Computed values

Formula & Space group & System & Method & Result & lab value \\
\hline
H$_{2}$ZnSO$_{5}$ & P-1, triclinic & under biaxial strain of -1.2% in the (100) plane & r²SCAN & a-axis length 5.135 Å; lattice parameter b 5.071 Å; lattice parameter c 7.398 Å; mass per unit volume 3.459 g/cm^3; average distance from each atom to its closest neighbor 1.374 Å; d$_{min}$(Zn–first shell) 2.034 Å & unstrained H2ZnSO5 (C2/c): density = 3.28 g/cm³ (288 K) \\
Au4SnBi & R3 & at 8 GPa & r²SCAN & a-axis length 5.499 Å; lattice parameter c 13.60 Å; mass per unit volume 15.60 g/cm^3; average distance from each atom to its closest neighbor 2.840 Å; average distance from the Bi site to its 16 nearest neighbors 3.277 Å & - \\